When the (0001) surface of Fe3As (space group P63/mmc) (8.4 Å film) is calculated with BEEF-vdW, the average DOS within approximately ±0.2 eV of the Fermi level is 0.777 states/eV per atom, the spin polarisation of the electronic states near the Fermi level is -26.68 % and the largest local spin magnetic moment μ_spin is 2.610 Bohr magnetons. When the Fe_V defect (site 3 of 3) in Ta4V3Rh (space group P4/mmm) (site fraction 1/12) is calculated with SevenNet-0 (machine-learned potential), the substitution energy is -0.29 eV. We ran PBEsol on Y4Sc3 (101) (space group I4/mmm) (t_film = 6.8 Å) and found that its ⟨dNN⟩ is 3.172 Å, its film thickness measured between the outermost atomic centers is 6.263 Å and its closest atom–atom distance is 3.032 Å. When the (001) surface of NiAu (space group P4/nmm) (6.9 Å film) is calculated with LDA, the magnetic moment is 0.27 μB/atom. When the V_Fe[0] defect (site 1 of 3) in ScHf2Fe9 (space group R-3m) (36-site supercell) is calculated with r²SCAN, the average outward displacement of the defect's nearest neighbors is -0.078 Å and the maximum atomic displacement in the host lattice is 0.092 Å. When Co2RhNiAgAl5 (space group Amm2) is calculated with PBEsol, the average DOS within approximately ±0.4 eV of the Fermi level is 0.423 states/eV per atom. When Sn substituting for In (site 1 of 3) in In5GaSb6 (space group Pmm2) (1 in 20) is calculated with PBEsol (remark: doubtful), the substitution energy is 0.39 eV. When Mn2Fe3Pd (010) (space group C2/m) (t_film = 3.5 Å) is calculated with HSE06, the E_vac − EF is 4.16 eV. We ran PBEsol on Gd3Pd3CdSn2 (space group Amm2) and found that its mass density is 9.830 g/cm3, its ⟨dNN⟩ is 2.847 Å, its cell parameter a is 3.937 Å, its length of lattice vector b is 13.00 Å, its lattice constant c is 7.530 Å and its average distance between Sn and its 4 nearest neighbours is 2.774 Å. When the V_Nb[0] defect (8-fold site) in Ti4Nb3Pd (space group Pmmm) (relative to the pure elements, supercell of 32 atoms) is calculated with PBEsol, the formation energy is 1.73 eV. We ran HSE06 on rubidium bisulfide (11-20) (space group R3m) (t_film = 12.9 Å) and found that its film thickness measured between the outermost atomic centers is 11.50 Å and its closest atom–atom distance is 1.344 Å. When BaLaAgS3 (space group P21/m) is calculated with MACE-MPA-0 (machine-learned potential) (remark: without LO-TO splitting), the highest-frequency Γ mode without LO–TO splitting is 269 cm⁻¹. When Y3ZnGa3Ge2 (space group P-62m) is calculated with PET-OMAD-S (machine-learned potential), the Voigt–Reuss–Hill shear modulus is 32.29 GPa, the Hill-averaged Young's modulus is 84.61 GPa, the C11 is 103.1 GPa, the C12 is 63.78 GPa, the C13 is 48.08 GPa and the C33 is 144.3 GPa. We ran PBEsol on Ga3AlPSb3 (11-20) (space group P3m1) (t_film = 10.5 Å) and found that its theoretical min. direct gap is 1.017 eV. We ran r²SCAN on the V_Ba[0] defect in BaPt2As2 (space group I4/mmm) (relative to the pure elements, supercell of 25 atoms) and found that its formation energy is 4.11 eV. When a neutral Pb interstitial in PbBrI (space group R-3m) (24-atom cell) is calculated with GW (G0W0@PBEsol), the theoretical HOMO-LUMO gap is 1.283 eV.